{"formula": "Br2Sr2Te", "sg": "No. 166", "case": "+2.25% uniaxial strain along [0001], other dimensions held", "xc": "rVV10", "lowest optical-branch frequency at the BZ center (negative for an imaginary mode) [cm^-1]": 52.23}